tetragonal SrRhSn (No. 129) | GGA-PBEsol | resistivity ρ at 300 K: 33.3 micro-ohm cm
tetragonal SrAlSi (No. 109) | GGA-PBEsol | resistivity ρ at 300 K: 67.5 micro-ohm cm
monoclinic AgIrCuAl3 (No. 10) | GGA-PBEsol | resistivity ρ at 300 K: 15.1 micro-ohm cm
Sc3Ru2Au (P4/mmm) | GGA-PBEsol (remark: doubtful) | resistivity ρ at 300 K: 8.7 micro-ohm cm
Ti4InN2S (P-6m2) | r²SCAN | resistivity ρ at 300 K: 33.3 micro-ohm cm
orthorhombic La2IrPd (No. 38) | GGA-PBEsol | resistivity ρ at 300 K: 21.5 micro-ohm cm
tetragonal Ag2LaPtGa (No. 107), in the Mg2LaPtGa lattice | r²SCAN | resistivity ρ at 300 K: 28.7 micro-ohm cm
NbZrTi2N4 (Pmm2), on the lattice of HfZrTi2N4 | GGA-PBEsol | resistivity ρ at 300 K: 24.6 micro-ohm cm
ScMo5 (Cmmm) | r²SCAN | resistivity ρ at 300 K: 9.1 micro-ohm cm
cubic ordered PdIn0.5Al0.5 (No. 225) | GGA-PBEsol | resistivity ρ at 300 K: 11.2 micro-ohm cm
rhombohedral Nb6C3N (No. 146) | GGA-PBEsol | resistivity ρ at 300 K: 71.0 micro-ohm cm
TiTaN2 (Pmmn), on the lattice of TiMoN2 | GGA-PBEsol | resistivity ρ at 300 K: 18.6 micro-ohm cm
orthorhombic Cu3Al5 (No. 38) | r²SCAN | resistivity ρ at 300 K: 8.0 micro-ohm cm
tetragonal HfZrCu (No. 123) | r²SCAN | resistivity ρ at 300 K: 35.3 micro-ohm cm
cubic Al3Si (No. 221) | GGA-PBEsol | resistivity ρ at 300 K: 5.3 micro-ohm cm
orthorhombic TaMoCN (No. 31) | GGA-PBEsol | resistivity ρ at 300 K: 45.8 micro-ohm cm
tetragonal CaPdRhP2 (No. 119) | GGA-PBEsol | resistivity ρ at 300 K: 25.9 micro-ohm cm
B19 VPt | GGA-PBEsol | resistivity ρ at 300 K: 19.3 micro-ohm cm
cubic Pt7Cu (No. 225) | r²SCAN | resistivity ρ at 300 K: 10.0 micro-ohm cm
YZrSnC (P-6m2), on the lattice of ScZrSnC | r²SCAN | resistivity ρ at 300 K: 18.9 micro-ohm cm
Y5RuAl4 (P4/mmm) | GGA-PBEsol | resistivity ρ at 300 K: 30.9 micro-ohm cm
rutile RuO2 | r²SCAN | resistivity ρ at 300 K: 32.0 micro-ohm cm [observed: resistivity = 40 μΩ cm (298 K)]
rhombohedral Sc2CuZn3 (No. 166) | GGA-PBEsol (remark: doubtful) | resistivity ρ at 300 K: 35.3 micro-ohm cm
rhombohedral Lu2SnSe (No. 166) | GGA-PBEsol | resistivity ρ at 300 K: 53.3 micro-ohm cm